Calculated properties

When Mn16Al15As [Fm-3m] is calculated with HISS, the DOS within ~0.4 eV of EF is 0.306 states/eV per atom, the spin polarization ratio near the Fermi energy is -55.80 % and the largest local magnetic moment (spin contribution) is 3.938 μB. When O substituting for C in Ti2VCN2 [I4mm] (1 in 5) is calculated with PBEsol+U, the DOS within ~0.4 eV of EF is 0.268 states/eV per atom, the spin polarization ratio near the Fermi energy is -5.61 %, the total spin magnetic moment of the cell is 8.774 μB and the largest local magnetic moment (spin contribution) is 1.923 μB. We ran vdW-DF-C09 on Pd on the Ag site in Cr2AgSe4 [I4_1/amd] (1 of 4 replaced) and found that its DOS within ~0.4 eV of EF is 0.426 states/eV per atom, its spin polarization ratio near the Fermi energy is 51.55 %, its total spin magnetic moment of the cell is 20.68 μB and its largest local magnetic moment (spin contribution) is 2.772 μB. We ran DFT-r2SCAN on Zr substituting for Ta in TiSi3TaC5 [P3m1] (1 in 4) and found that its DOS within ~0.4 eV of EF is 0.195 states/eV per atom. We ran DFT-r2SCAN on CaNi4Ga8 [C2/m] and found that its DOS within ~0.4 eV of EF is 0.341 states/eV per atom. We ran DFT-PBEsol on Sn on the Cr site in AlB2-type CrB2 (with 25% tin) and found that its DOS within ~0.4 eV of EF is 0.512 states/eV per atom, its spin polarization ratio near the Fermi energy is 30.33 %, its total spin magnetic moment of the cell is 5.523 μB and its largest local magnetic moment (spin contribution) is 1.863 μB. When In on the Ga site (2-fold site) in FeGa5 [I4/mcm] (1 of 20 replaced) is calculated with DFT-r2SCAN, the DOS within ~0.4 eV of EF is 0.399 states/eV per atom. When MnPt4Pd3 [I4/mmm] is calculated with DFT-PBEsol, the DOS within ~0.4 eV of EF is 1.186 states/eV per atom, the spin polarization ratio near the Fermi energy is 18.15 % and the largest local magnetic moment (spin contribution) is 3.690 μB. We ran DFT-r2SCAN on Ba on the Rb site in Rb2AcOsO6 [Fm-3m] (1 of 8 replaced) and found that its DOS within ~0.4 eV of EF is 0.557 states/eV per atom. When YRu2Zn2C [P4/mmm] is calculated with DFT-HSE06, the DOS within ~0.4 eV of EF is 0.333 states/eV per atom, the Voigt–Reuss–Hill shear modulus is 93.74 GPa, the isotropic Young's modulus in the Voigt–Reuss–Hill (VRH) scheme is 237.4 GPa, the elastic constant C11 is 385.7 GPa, the elastic constant C12 is 99.68 GPa and the elastic constant C13 is 88.24 GPa. We ran r2SCAN+D3(BJ)+SOC on Sc2Ru3In [Cmmm] and found that its DOS within ~0.4 eV of EF is 0.897 states/eV per atom. When HfTi2C2N [P3m1] is calculated with rev-vdW-DF2, the DOS within ~0.4 eV of EF is 0.222 states/eV per atom. We ran AM05 on Ta substituting for Mo in β-MoGe2 [I4/mmm] (1 in 9) and found that its DOS within ~0.4 eV of EF is 0.290 states/eV per atom. When YAuBi2 [P4/mmm] is calculated with r2SCAN+rVV10, the DOS within ~0.4 eV of EF is 0.461 states/eV per atom. When P substituting for Se (site 3 of 4) in TiMo3Se8 [Pmm2] (1 in 16) is calculated with r2SCAN+rVV10, the DOS within ~0.4 eV of EF is 0.426 states/eV per atom. When a neutral O interstitial in WCu4 [Pm] (30 atoms per supercell) is calculated with r2SCAN+D3(BJ)-ATM, the DOS within ~0.4 eV of EF is 0.476 states/eV per atom. We ran DFT (LDA) on Li on the Cu site in Sc3Cu4Ge4 [Immm] (with 25% lithium) and found that its DOS within ~0.4 eV of EF is 0.274 states/eV per atom. We ran HISS on P on the As site in BaInAs [Pnma] (with 12.5% phosphorus) and found that its DOS within ~0.4 eV of EF is 0.117 states/eV per atom. We ran DFT (LDA) on a neutral Si vacancy (site 4 of 9) in SnSi3 [P3m1] (36-atom cell) and found that its DOS within ~0.4 eV of EF is 0.213 states/eV per atom. We ran DFT-PBEsol on a neutral Zr vacancy in ScZrP2 [R-3m] (52 atoms per supercell) and found that its DOS within ~0.4 eV of EF is 0.302 states/eV per atom. When In on the Nb site in D022 NbAl3 (with 20% indium) is calculated with optB88-vdW, the DOS within ~0.4 eV of EF is 0.436 states/eV per atom. When Lu on the Gd site in GdCd2 [P6/mmm] (with 8.33% lutetium) is calculated with DFT-PBEsol, the DOS within ~0.4 eV of EF is 1.324 states/eV per atom, the spin polarization ratio near the Fermi energy is -43.60 %, the total spin magnetic moment of the cell is 81.59 μB and the largest local magnetic moment (spin contribution) is 7.225 μB. When Mg6Ga5Al [Immm] is calculated with r2SCAN+D3(BJ)+SOC, the DOS within ~0.4 eV of EF is 0.320 states/eV per atom. We ran DFT-PBEsol on a neutral Ga vacancy (site 3 of 3) in Ga3Al3NAs5 [Pm] (24 atoms per supercell) and found that its DOS within ~0.4 eV of EF is 0.329 states/eV per atom. When TaIr [Pmma] is calculated with r2SCAN+SOC, the DOS within ~0.4 eV of EF is 0.753 states/eV per atom. We ran DFT-r2SCAN on W on the Hf site in HfTa5C6 [P-3m1] (1 of 4 replaced) and found that its DOS within ~0.4 eV of EF is 0.287 states/eV per atom. We ran WC on CoAg2Al2 [Fmmm] and found that its DOS within ~0.4 eV of EF is 0.768 states/eV per atom, its spin polarization ratio near the Fermi energy is -52.92 % and its largest local magnetic moment (spin contribution) is 1.729 μB. We ran DFT-HSE06 on a neutral Cu vacancy in HfIrCu4 [F-43m] (24-atom cell) and found that its DOS within ~0.4 eV of EF is 0.495 states/eV per atom. When a neutral Zr vacancy (next to 2 Ge and 2 P) in Zr4GeP2 [P2_1/m] (28 atoms per supercell) is calculated with DFT-r2SCAN, the DOS within ~0.4 eV of EF is 0.512 states/eV per atom. When a neutral Sc vacancy in ScTiIrNi [F-43m] (32 atoms per supercell) is calculated with DFT-PBEsol, the DOS within ~0.4 eV of EF is 0.829 states/eV per atom. When the neutral Zr self-interstitial in Zr2Ir3PtSi4 [P-4m2] (30 atoms per supercell) is calculated with SCAN+rVV10, the DOS within ~0.4 eV of EF is 0.357 states/eV per atom. When Ag on the Au site in Mn2AuS4 [Fd-3m] (1 of 4 replaced) is calculated with DFT-PBEsol, the DOS within ~0.4 eV of EF is 0.537 states/eV per atom, the spin polarization ratio near the Fermi energy is -64.48 %, the total spin magnetic moment of the cell is 19.88 μB and the largest local magnetic moment (spin contribution) is 2.384 μB.